{"compound": "Au4Ga3La", "space_group": "#123", "method": "DFT-r2SCAN", "calculated band-gap energy [eV]": 0.00}
{"compound": "Ca5NaO6", "space_group": "#12", "method": "DFT-r2SCAN", "calculated band-gap energy [eV]": 0.00}
{"compound": "Li3MnO6Pb", "space_group": "#1", "method": "DFT-HSE06", "calculated band-gap energy [eV]": 1.51}
{"compound": "Ba4Bi3O12Sb", "space_group": "#12", "method": "DFT-HSE06", "calculated band-gap energy [eV]": 1.45}
{"compound": "CeMnO4", "space_group": "I-4m2", "method": "DFT-HSE06", "calculated band-gap energy [eV]": 0.18}
{"compound": "La3UZr2N6", "space_group": "C2/m", "method": "DFT-HSE06", "calculated band-gap energy [eV]": 0.00}
{"compound": "Pd3Pt4Zn", "space_group": "#12", "method": "DFT-r2SCAN", "calculated band-gap energy [eV]": 0.00}
{"compound": "C12H9BrN2", "space_group": "#2", "method": "DFT-HSE06", "calculated band-gap energy [eV]": 2.07}
{"compound": "Cd2K3O6Sb", "space_group": "#12", "method": "DFT-HSE06", "calculated band-gap energy [eV]": 3.33}
{"compound": "Ca2N3P", "space_group": "#64", "method": "GW (G0W0 from r2SCAN)", "calculated band-gap energy [eV]": 4.59}
{"compound": "Sn2(PO4)2(SO4)", "space_group": "Cc", "method": "DFT-HSE06", "calculated band-gap energy [eV]": 5.29}
{"compound": "Ca2Rh", "space_group": "#225", "method": "DFT-r2SCAN", "calculated band-gap energy [eV]": 0.00}